First-principles data

* Cd2NbS2 (space group #160): r2SCAN+rVV10 volume per atom 20.1 Å^3/atom
* Ga3Al5 (space group #65): r2SCAN meta-GGA total magnetic moment per atom 0.00 μB/atom